First-principles data

compound & symmetry & system & method & calculated E_gap [eV] & experiment \\
\hline
rhombohedral InAlAsSb & R3m & ε_biax = -2.4% in the (0001) plane & r2SCAN+D3(BJ) & 0.4 & - \\
AlPd6Au & P4/mmm & on the lattice of MgPd6Au & GGA-PBEsol & 0.0 & - \\
15R-zinc monosulfide & - & - & rev-vdW-DF2 & 2.0 & ZnS (phase not stated): band gap = 3.6 eV (300 K) \\
theta-Al2O3 & C2/m & - & HSE06@PBE & 6.7 & band gap = 7.4 eV (θ) \\
trigonal Ge2SbAsTe5 & P3m1 & - & GGA-PBEsol & 0.0 & - \\
Cs2InBiCl6 & P4/mmm & +4.5% shear strain between [110] and [001] & LDA & 0.0 & - \\
monoclinic TaSbO5 & Pm & - & PBE0 & 3.8 & - \\
monoclinic H2CdSiO4 & Pm & - & GW (G₀W₀@PBEsol) & 4.2 & - \\